According to r2SCAN, a Zn atom (bonded to 4 O; 3.63 Å from the defect) at an O vacancy holding one H (charge +1; as H on metal; the missing O was bonded to 1 In, 2 Ga and 1 Zn; nearest metals Ga at 1.8 Å, Ga at 2.1 Å, In at 2.2 Å, Zn at 2.4 Å and Zn at 3.6 Å) in In-Ga-Zn oxide (amorphous, 1:2:1 metal atomic ratio) (remark: such values missed their lab check; a learned potential made the glass) has a quadrupole coupling C_Q of ⁶⁷Zn of -22.5 MHz and a field-gradient asymmetry η of 0.55.
At the r2SCAN with semicore states level, a Zn atom (bonded to 4 O at 1.88 to 2.09 Å) in a-InGaZnO<sub>4</sub> (cooling rate 270 K/ps) (defect-free, quenched sample 8) (remark: such values missed their lab check; a learned potential made the glass) shows a quadrupole coupling C_Q of ⁶⁷Zn of -26.9 MHz.
At the r2SCAN level, a Zn atom (bonded to 5 O; to 4 O without the defect; 2.68 Å from the defect) at interstitial H (charge -1; as a hydroxyl; nearest metals Zn at 2.0 Å, Zn at 2.2 Å, Zn at 2.6 Å, In at 2.6 Å and Zn at 2.7 Å) in amorphous indium zinc oxide with an atomic In:Zn ratio of 1:3 (remark: such values missed their lab check; a learned potential made the glass; it may ionize in a larger cell; metals trap two of the electrons, and in HSE06 such forms are almost never as stable as charge +1) shows a quadrupole coupling C_Q of ⁶⁷Zn of -10.5 MHz and a field-gradient asymmetry η of 0.87.
At the LAK on r2SCAN geometries level, a Zn atom (bonded to 3 O; to 4 O without the defect; 1.85 Å from the defect) at an O vacancy (charge 0; the missing O was bonded to 2 In and 2 Zn; nearest metals Zn at 1.6 Å, Zn at 1.9 Å, In at 2.1 Å, In at 2.5 Å and Ga at 3.4 Å) in amorphous In-Ga-Zn oxide (In:Ga:Zn = 2:1:1) (remark: such values missed their lab check; a learned potential made the glass) shows a quadrupole coupling C_Q of ⁶⁷Zn of 10.6 MHz.
According to r2SCAN, a Zn atom (bonded to 5 O; to 4 O without the defect; 2.40 Å from the defect) at interstitial H (charge -1; as a hydroxyl; nearest metals Zn at 2.4 Å, Zn at 2.5 Å, Ga at 2.5 Å, Ga at 2.8 Å and In at 3.2 Å) in In-Ga-Zn oxide (amorphous, 1:1:4 metal atomic ratio) (remark: such values missed their lab check; a learned potential made the glass; it may ionize in a larger cell; metals trap two of the electrons, and in HSE06 such forms are almost never as stable as charge +1; includes a lasting rearrangement of the glass) has a quadrupole coupling C_Q of ⁶⁷Zn of 11.4 MHz and a field-gradient asymmetry η of 0.47.
At the LAK on r2SCAN geometries level, a Zn atom (bonded to 5 O; 3.56 Å from the defect) at an O vacancy holding two H (charge 0; as two H on metals; the missing O was bonded to 1 In and 3 Zn; nearest metals Zn at 2.0 Å, Zn at 2.1 Å, In at 2.4 Å, Zn at 2.6 Å and Zn at 2.6 Å) in amorphous indium zinc oxide with an atomic In:Zn ratio of 1:5 (remark: such values missed their lab check; a learned potential made the glass) shows a quadrupole coupling C_Q of ⁶⁷Zn of 19.4 MHz.
At the LAK on r2SCAN geometries level, a Zn atom (with a share of the trapped electrons; neighbours O at 1.97, 1.97 and 2.17 Å; nearest metal Zn at 2.53 Å; 2.25 Å from the defect) at an O vacancy (charge 0; the missing O was bonded to 4 Zn; nearest metals Zn at 1.5 Å, Zn at 1.6 Å, Zn at 2.3 Å, Zn at 2.4 Å and Zn at 3.6 Å) in amorphous gallium zinc oxide with an atomic Ga:Zn ratio of 1:5 (remark: such values missed their lab check; a learned potential made the glass) shows a quadrupole coupling C_Q of ⁶⁷Zn of 17.2 MHz and a field-gradient asymmetry η of 0.75.
According to LAK on r2SCAN geometries, a Zn atom (bonded to 4 O; 2.63 Å from the defect) at interstitial H (charge -1; as a hydroxyl; nearest metals Zn at 2.4 Å, Zn at 2.4 Å, Zn at 2.6 Å, In at 2.9 Å and In at 3.0 Å) in In-Ga-Zn oxide (amorphous, 2:1:2 metal atomic ratio) (remark: such values missed their lab check; a learned potential made the glass; it may ionize in a larger cell; metals trap two of the electrons, and in HSE06 such forms are almost never as stable as charge +1; includes a lasting rearrangement of the glass) has a quadrupole coupling C_Q of ⁶⁷Zn of -12.0 MHz.
According to r2SCAN, a Zn atom (bonded to 4 O; 3.31 Å from the defect) at an O vacancy holding one H (charge -1; as H on metal; the missing O was bonded to 3 In; nearest metals In at 1.5 Å, In at 2.2 Å, Ga at 2.5 Å, In at 2.7 Å and In at 3.5 Å) in In-Ga-Zn oxide (amorphous, 3:1:2 metal atomic ratio) (remark: such values missed their lab check; a learned potential made the glass; it may ionize in a larger cell; metals trap two of the electrons, and in HSE06 such forms are almost never as stable as charge +1; includes a lasting rearrangement of the glass) has a quadrupole coupling C_Q of ⁶⁷Zn of -27.7 MHz and a field-gradient asymmetry η of 0.28.
At the HSE06 on r2SCAN geometries level, a Zn atom (bonded to 4 O; 2.20 Å from the defect) at an O vacancy holding one H (charge +1; as H on metal; the missing O was bonded to 2 In and 2 Zn; nearest metals Zn at 2.0 Å, In at 2.2 Å, Zn at 2.2 Å, In at 2.3 Å and Ga at 3.7 Å) in In-Ga-Zn oxide (amorphous, 5:1:6 metal atomic ratio) (remark: such values missed their lab check; a learned potential made the glass) shows a quadrupole coupling C_Q of ⁶⁷Zn of 22.7 MHz.
At the LAK on r2SCAN geometries level, a Zn atom (bonded to 4 O; 3.29 Å from the defect) at interstitial H (charge -1; as H on metal; nearest metals Ga at 1.6 Å, Zn at 1.9 Å, Zn at 2.6 Å, Ga at 2.7 Å and Ga at 3.1 Å) in In-Ga-Zn oxide (amorphous, 1:3:6 metal atomic ratio) (remark: such values missed their lab check; a learned potential made the glass; usually not the lowest form at this charge) shows a quadrupole coupling C_Q of ⁶⁷Zn of 15.0 MHz.
At the r2SCAN level, a Zn atom (bonded to 4 O; 2.61 Å from the defect) at interstitial H (charge +1; as a hydroxyl; nearest metals Ga at 2.3 Å, Ga at 2.5 Å, Zn at 2.6 Å, In at 2.7 Å and Zn at 3.2 Å) in In-Ga-Zn oxide (amorphous, 2:2:1 metal atomic ratio) (remark: such values missed their lab check; a learned potential made the glass) shows a quadrupole coupling C_Q of ⁶⁷Zn of -22.0 MHz and a field-gradient asymmetry η of 0.84.
At the HSE06 on r2SCAN geometries level, a Zn atom (bonded to 4 O; 3.59 Å from the defect) at an O vacancy holding one H (charge -1; as H on metal; the missing O was bonded to 3 Ga; nearest metals Ga at 1.6 Å, Ga at 1.8 Å, Ga at 2.1 Å, Ga at 3.4 Å and Ga at 3.6 Å) in In-Ga-Zn oxide (amorphous, 1:3:2 metal atomic ratio) (remark: such values missed their lab check; a learned potential made the glass; metals trap two of the electrons, and in HSE06 such forms are almost never as stable as charge +1; the sign means little, as η is near 1) shows a quadrupole coupling C_Q of ⁶⁷Zn of -27.4 MHz.
According to r2SCAN, a Zn atom (bonded to 4 O; 3.39 Å from the defect) at an O vacancy holding one H (charge -1; as H on metal; the missing O was bonded to 1 In, 1 Ga and 1 Zn; nearest metals Zn at 1.8 Å, In at 1.8 Å, In at 2.8 Å, In at 2.9 Å and Ga at 3.1 Å) in amorphous In-Ga-Zn oxide (In:Ga:Zn = 4:2:3) (remark: such values missed their lab check; a learned potential made the glass; metals trap two of the electrons, and in HSE06 such forms are almost never as stable as charge +1) has a quadrupole coupling C_Q of ⁶⁷Zn of 18.1 MHz and a field-gradient asymmetry η of 0.79.
At the HSE06 on r2SCAN geometries level, a Zn atom (bonded to 4 O at 1.87 to 2.08 Å) in amorphous In-Ga-Zn oxide (In:Ga:Zn = 1:1:2) (defect-free, quenched sample 4) (remark: such values missed their lab check; a learned potential made the glass) shows a quadrupole coupling C_Q of ⁶⁷Zn of -28.2 MHz.
At the r2SCAN level, a Zn atom (bonded to 4 O; 2.53 Å from the defect) at interstitial H (charge -1; as a hydroxyl; nearest metals Zn at 2.5 Å, Zn at 2.6 Å, Zn at 2.7 Å, In at 2.8 Å and Zn at 3.0 Å) in amorphous In-Zn oxide (In:Zn = 1:1) (remark: such values missed their lab check; a learned potential made the glass; it may ionize in a larger cell; metals trap two of the electrons, and in HSE06 such forms are almost never as stable as charge +1; includes a lasting rearrangement of the glass) shows a quadrupole coupling C_Q of ⁶⁷Zn of 17.0 MHz and a field-gradient asymmetry η of 0.62.
At the r2SCAN level, a Zn atom (bonded to 4 O and 1 H; to 4 O without the defect; 1.77 Å from the defect) at an O vacancy holding two H (charge 0; as two H on metals; the missing O was bonded to 3 Ga; nearest metals Ga at 1.8 Å, Ga at 2.0 Å, Ga at 2.4 Å, Ga at 2.8 Å and Zn at 3.2 Å) in In-Ga-Zn oxide (amorphous, 1:4:1 metal atomic ratio) (remark: such values missed their lab check; a learned potential made the glass) shows a quadrupole coupling C_Q of ⁶⁷Zn of 14.9 MHz and a field-gradient asymmetry η of 0.57.
At the r2SCAN level, a Zn atom (bonded to 4 O at 1.93 to 2.07 Å) in amorphous indium zinc oxide with an atomic In:Zn ratio of 5:1 (defect-free, quenched sample 2) (remark: such values missed their lab check; a learned potential made the glass; the sign means little, as η is near 1) shows a quadrupole coupling C_Q of ⁶⁷Zn of 19.1 MHz and a field-gradient asymmetry η of 0.92.
According to HSE06 on r2SCAN geometries, a Zn atom (bonded to 4 O; 3.07 Å from the defect) at interstitial H (charge +1; as a hydroxyl; nearest metals Zn at 2.5 Å, Zn at 2.5 Å, In at 2.7 Å, In at 2.9 Å and Zn at 3.1 Å) in amorphous indium zinc oxide with an atomic In:Zn ratio of 1:2 (remark: such values missed their lab check; a learned potential made the glass; includes a lasting rearrangement of the glass) has a quadrupole coupling C_Q of ⁶⁷Zn of -11.2 MHz.